Within r2SCAN, the phosphorus-rhenium pair (P_Se–Re_W) in 2H-tungsten diselenide (space group P63/mmc, #194) (2H polytype, at the measured lattice, charge 0) (remark: such values missed their lab check, which had only other elements) is found to have a W 4f binding-energy shift from the defect-free crystal in the initial-state approximation (average of 2 atoms 4.2 Å from the defect center) of 0.11 eV.